DFT results

1. AlGeTe$_{3}$ (No. 162), fixed AlSiTe$_{3}$ cell: r²SCAN+rVV10 lowest zone-center optical phonon frequency (negative if imaginary) 60.16 cm^-1
2. RuAl$_{5}$ (No. 164): r2SCAN meta-GGA lowest zone-center optical phonon frequency (negative if imaginary) 79.72 cm^-1
3. ordered AlP$_{0.6}$Sb$_{0.4}$ (No. 160): PET-OMat-S (machine-learned potential) lowest zone-center optical phonon frequency (negative if imaginary) 38.63 cm^-1
4. In$_{4}$Ga$_{2}$P$_{3}$As$_{3}$ (No. 25): DFT (PBEsol) lowest zone-center optical phonon frequency (negative if imaginary) 40.92 cm^-1, κ$_{l}$,avg (300 K) 14.95 W/m-K, orientation-averaged phonon thermal conductivity at 300 K for isotopically pure material 15.06 W/m-K
5. YV$_{2}$Ga$_{2}$ (No. 139): SevenNet-0 (machine-learned potential) lowest zone-center optical phonon frequency (negative if imaginary) 87.31 cm^-1
6. KGaSi (No. 187): r2SCAN meta-GGA lowest zone-center optical phonon frequency (negative if imaginary) 93.13 cm^-1
7. C$_{2}$ClNO (No. 2): HSE06+D3(BJ) lowest zone-center optical phonon frequency (negative if imaginary) 48.02 cm^-1
8. Au$_{2}$HgGeTe$_{4}$ (No. 121), [100] axis strained uniaxially by +0.5%: r2SCAN meta-GGA lowest zone-center optical phonon frequency (negative if imaginary) 10.56 cm^-1
9. LuAgO (No. 129): SevenNet-l3i5 (machine-learned potential) lowest zone-center optical phonon frequency (negative if imaginary) 41.34 cm^-1
10. β-MoGe2 (I4/mmm), +1.6% uniaxial strain along [001], other dimensions held: HSE06 hybrid DFT lowest zone-center optical phonon frequency (negative if imaginary) 187.8 cm^-1
11. ZnPbSn$_{2}$P$_{3}$Sb (No. 1), (100) in-plane biaxial strain of +1%: DFT-LDA lowest zone-center optical phonon frequency (negative if imaginary) 51.80 cm^-1
12. K$_{2}$CdBr$_{2}$Cl$_{2}$ (No. 12), (001)-plane biaxial strain: -2.25%, cell clamped out of plane: PET-OMAD-S (machine-learned potential) lowest zone-center optical phonon frequency (negative if imaginary) 52.58 cm^-1